DFT results

Al on Ga's site near the interface of amorphous Al2O3 on β-Ga2O3(-201) (7.0 Å into the β-Ga2O3 from interface 1) was studied in r²SCAN (remark: one site in one model; shallow levels aren't counted), where its stable charge across the gap of β-Ga2O3 equals 0.00 e.